First-principles data

Q: What does rev-vdW-DF2 give for CH3C(CH)O/Co(0001)?
A: The d(C_ads–Co_surf), shortest is 1.94 Å, the d(O_ads–Co_surf), shortest is 1.98 Å, the longest C-H bond length in the adsorbate is 1.11 Å, the longest C-C bond length in the adsorbate is 1.50 Å and the C–O bond length in the adsorbate is 1.36 Å.

Task: estimate the rev-vdW-DF2 result for CH2NC(CH3)NC adsorbed on CoSi(100) exposing both Co and Si atoms.
Answer: d(C_ads–Co_surf), shortest 1.70 Å, d(N_ads–Si_surf), shortest 1.86 Å, longest C-N bond length in the adsorbate 1.47 Å and C-C bond length of the adsorbed species 1.49 Å

Task: estimate the vdW-DF2 result for CF2 on clean CoSi2(111) with a Si-Co-Si trilayer termination (coverage 0.91 per nm², intact) (remark: at best metastable, as a reacted form is lower in r2SCAN+rVV10).
Answer: length of the shortest adsorbate-to-surface C-Co bond 2.04 Å

Q: What does rev-vdW-DF2 give for CHCCHCCH adsorbed on Al/Co-terminated CoAl(110)?
A: The d(C_ads–Co_surf), shortest is 1.93 Å, the d(C_ads–Al_surf), shortest is 2.12 Å, the C–H bond length in the adsorbate is 1.10 Å and the longest C-C bond length in the adsorbate is 1.42 Å.